formula, symmetry, functional, density [g/cc], E_compound − E_competing phases [meV per atom], cohesive energy [eV/atom], observed
NaPO3, C2/c, r²SCAN, 2.58, 32, 4.97, NaPO3 (Pnma): density 2.49 g/cm³ (anhydrous)